Calculated properties

Task: estimate the DFT-PBEsol result for KSrAu2Sb2 [P-3m1].
Answer: square-wire resistivity ρ (w = 8 nm, T = 300 K) 26.1 μΩ-cm

Q: What does DFT (r2SCAN) give for tetragonal KLi₂PS₄ [I4̄2m] (remark: without LO-TO splitting)?
A: The highest Γ-point phonon frequency is 540 1/cm.